Simulation summary

According to DFT (PBE), ZrMo3Fe3Sn6 (space group Cmm2) has a D_calc of 8.682 g cm⁻³, an average nearest-neighbor distance ⟨d_NN⟩ of 2.778 Å, an a-axis length of 5.446 Å, a lattice constant b of 9.614 Å, a lattice parameter c of 9.198 Å and an avg. 1NN shell distance (Sn site) of 2.842 Å.